Computed values

When CdH4MgO4 (No. 12) is calculated with PBE+D3(BJ), the electron effective mass is 0.37 mₑ.

We ran GGA-PBEsol on AlCu2InO4 (No. 164) and found that its electron effective mass is 0.52 mₑ.

When MoTe4W (No. 12) is calculated with rev-vdW-DF2 (remark: doubtful), the electron effective mass is 0.48 mₑ.

When Ag6AsPS6 (R3) is calculated with GGA-PBEsol, the electron effective mass is 0.45 mₑ.